* triclinic La2O9W2, vanadium-on-W substitution, Wyck. 2i, x/a = 0.34, y/b = 0.35, z/c = 0.8: r2SCAN with HSE06 band edges ZPL energy for electron capture by the 0 charge state 3.10 eV, reorganisation energy λ for electron capture by a centre of charge 0 1.37 eV, mean phonon energy of the q → q − 1 electron-capture transition with q = 0 57 meV, lower bound on the Huang–Rhys factor S for electron capture in charge state 0 23.9, classical ΔE_b for nonradiative electron capture at charge 0 0.55 eV, PL peak position for radiative electron capture by the 0 charge state 1.73 eV
* tetragonal strontium molybdate, interstitial O (O_i): r2SCAN with HSE06 band edges (remark: further charges may be stable) ZPL position for hole capture by a center of charge -1 3.22 eV, lattice relaxation energy for hole capture by the -1 charge state 2.12 eV, E_em (radiative h⁺ capture, initial charge -1) 1.10 eV, photoluminescence linewidth at 300 K for recombination of a valence-band hole with the defect in charge state -1 0.82 eV